crystal  space group  functional  bulk modulus B0 [GPa]
Al₅In₃O₁₂  Ia-3d  r2SCAN  184
Cu₈Mn  I4/mmm  r2SCAN  151
PdNi₆Fe  P4/mmm  r2SCAN  209
Au4SnSb  P1  r2SCAN  92